DFT results

compound	case	functional	remark	result
amorphous SiO2 with 4.1 OH per nm²	inhibitor layer of trimethoxy(propyl)silane (bound by Si(nPr)(OMe)3 + H* → SiC5H13O2* + CH4O), 1.45 nm² cell	HSE06-D3(BJ)//r2SCAN+rVV10	r2SCAN+rVV10 missed its lab check on layers' densities and losses; one patch of a glass that a learned potential made; the slab has a lower form; this layer may not form	stepwise reaction energy per added molecule for a coverage increase from 0 to 0.7 molecules/nm² -1.10 eV; stepwise reaction energy per added molecule for a coverage increase from 0.7 to 1.4 molecules/nm² -0.85 eV; stepwise reaction energy per added molecule for a coverage increase from 1.4 to 2.1 molecules/nm² -0.54 eV; stepwise reaction energy per added molecule for a coverage increase from 2.1 to 2.8 molecules/nm² -0.50 eV; stepwise reaction energy per added molecule for a coverage increase from 2.8 to 3.4 molecules/nm² 1.18 eV
amorphous InGaZnO₄ surface with an OH density of 6.9 nm⁻²	reaction O-H* + Ru(EtCp)2 → O-Ru(EtCp)* + EtCpH (Ru(EtCp)2 = bis(ethylcyclopentadienyl)ruthenium) at a full inhibitor layer of butanethiol (bound by BuSH + OH* → C4H9S* + H2O; 5.2 per nm²), less one molecule per cell,, 1.16 nm² cell	r2SCAN+rVV10	a spectator ligand has slipped on or left its metal; one patch of a glass that a learned potential made; the reference layer relaxed to a lower form; the slab has a lower form	reacting H-C distance at the transition state 1.14 angstrom; reacting Ru-O distance at the transition state 3.28 angstrom; reacting O-H distance at the transition state 1.76 angstrom; smallest of 5 reacting Ru–C interatomic distances at the saddle point 2.15 angstrom; d(Ru–C)_TS, longest of 5 reacting pairs 2.37 angstrom
hydroxylated monoclinic HfO2(-111), with 2.3 terminal OH and 2.3 bridging OH per nm²	surface Hf atom (bonded to 6 O, and to O of the adsorbate; 1.8 Å below the adsorbate-free surface's top heavy atom) beside intact adsorbed iPrOH, coverage 0.76 per nm²	r2SCAN on r2SCAN+rVV10 geometries	-	Hf Bader charge (ground state) 2.67 e; Bader charge of Hf with the core hole (hole charge included) 2.81 e
amorphous multicomponent oxide with In, Ga and Zn cations in a mole ratio of 1:1:4	O atom (bonded to 2 Ga and 2 Zn; 3.95 Å from the defect) at interstitial H (charge -1; as a hydroxyl; nearest metals Ga at 2.5 Å, Zn at 2.6 Å, Zn at 2.6 Å, In at 2.6 Å and Zn at 2.7 Å)	HSE06 on r2SCAN geometries	such values missed their lab check; a learned potential made the glass; it may ionize in a larger cell; metals trap two of the electrons, and in HSE06 such forms are almost never as stable as charge +1	¹⁷O QCC (C_Q) 2.97 MHz
amorphous multicomponent oxide with In, Ga and Zn cations in a mole ratio of 10:1:1	O atom (neighbours Ga at 1.88 Å (which has 4 O), In at 2.14 Å (5 O), In at 2.40 Å (6 O)), defect-free, quenched sample 4	LAK ΔSCF on r2SCAN geometries	not checked against measurements; a learned potential made the glass	O 1s XPS binding energy shift vs. the mean over O atoms in the defect-free film 0.16 eV
one Sn atom filling a single Al vacancy 2.2 Å beneath the Al/Ir-terminated (110) facet of IrAl	-	r2SCAN+rVV10 on rescaled rev-vdW-DF2 geometries	the same calculation in rev-vdW-DF2 missed its lab check on pure metals	E_f(Sn_Al) with μ_Sn from solid α-Sn and μ_Al from solid Al 2.64 eV; solute segregation energy (zero at the corresponding site 4.4 Å deep, negative where this site is more stable) -0.40 eV
monoclinic ZrO₂	N–H defect pair (N_O–Hᵢ), charge -1, spin 1/2, on the O site with 3 Zr at a mean 2.09 Å, about C1 symmetry, nucleus: Zr with 6 O at 2.13 to 2.28 Å, 1 N at 2.17 Å and 1 H at 2.41 Å, with the most spin	HSE06 hybrid DFT	hardly checked against measurements for such a metal; this charge is never the stable one; much of the isotropic part may be the PAW potential's error; the isotropic part is numerically unsure by about 3 MHz; the orbital term is left out, and may be large; the isotropic part lacks core polarization	isotropic hyperfine parameter a for zirconium-91 53.3 MHz
0°-aligned SnS₂-on-GaS heterobilayer with AbbA-BcA stacking order	sites lettered from the bottom, anions in capitals, strained to a common lattice	optB86b-vdW	not checked against measurements; sensitive to the choice of valence shells	interlayer spacing d (between the facing atomic planes) 3.071 angstrom